DFT results

CuAu-ordered GaAlAs2 by G0W0@r2SCAN (with r2SCAN's spin-orbit coupling added) => calculated direct QP gap (G₀W₀+SOC) 2.04 eV, calculated difference between the direct and fundamental band gaps (G0W0+SOC) 0.06 eV
SrSiF6 (space group R-3) by G0W0@r2SCAN (with r2SCAN's spin-orbit coupling added) => calculated direct QP gap (G₀W₀+SOC) 12.95 eV, calculated difference between the direct and fundamental band gaps (G0W0+SOC) 0.00 eV
MgSc2HfTe6 (space group P-31c) by G0W0@r2SCAN (with r2SCAN's spin-orbit coupling added) => calculated direct QP gap (G₀W₀+SOC) 1.56 eV, calculated difference between the direct and fundamental band gaps (G0W0+SOC) 0.66 eV
Cs2Te2 (space group Pbam) by G0W0@r2SCAN (with r2SCAN's spin-orbit coupling added) => calculated direct QP gap (G₀W₀+SOC) 2.56 eV, calculated difference between the direct and fundamental band gaps (G0W0+SOC) 0.07 eV
Al2TeO6 (space group P42/mnm) by G0W0@r2SCAN (with r2SCAN's spin-orbit coupling added) => calculated direct QP gap (G₀W₀+SOC) 5.31 eV, calculated difference between the direct and fundamental band gaps (G0W0+SOC) 0.00 eV
InBrF2 (space group Imma, #74) by G0W0@r2SCAN (with r2SCAN's spin-orbit coupling added) => calculated direct QP gap (G₀W₀+SOC) 3.12 eV, calculated difference between the direct and fundamental band gaps (G0W0+SOC) 0.02 eV
zincblende boron monophosphide (space group F-43m, #216) by G0W0@r2SCAN => calculated direct QP gap (G₀W₀+SOC) 4.52 eV, calculated difference between the direct and fundamental band gaps (G0W0+SOC) 2.38 eV
NaAlGe2P4 (space group I-4) by G0W0@r2SCAN (with r2SCAN's spin-orbit coupling added) => calculated direct QP gap (G₀W₀+SOC) 1.72 eV, calculated difference between the direct and fundamental band gaps (G0W0+SOC) 0.05 eV
K2PbSnBr2Cl4 (space group P2_1/c, #14) by G0W0@r2SCAN (with r2SCAN's spin-orbit coupling added) => calculated direct QP gap (G₀W₀+SOC) 3.17 eV, calculated difference between the direct and fundamental band gaps (G0W0+SOC) 0.00 eV
(C16H17ONSe)(C16H17O2N) (space group P1, #1) by G0W0@r2SCAN (with r2SCAN's spin-orbit coupling added) => calculated direct QP gap (G₀W₀+SOC) 4.66 eV, calculated difference between the direct and fundamental band gaps (G0W0+SOC) 0.04 eV
Na2(NH3)2Te (space group C2/m, #12) by G0W0@r2SCAN (with r2SCAN's spin-orbit coupling added) => calculated direct QP gap (G₀W₀+SOC) 3.80 eV, calculated difference between the direct and fundamental band gaps (G0W0+SOC) 0.01 eV
Ge2Si (space group Imma, #74) by G0W0@r2SCAN (with r2SCAN's spin-orbit coupling added) => calculated direct QP gap (G₀W₀+SOC) 1.04 eV, calculated difference between the direct and fundamental band gaps (G0W0+SOC) 0.00 eV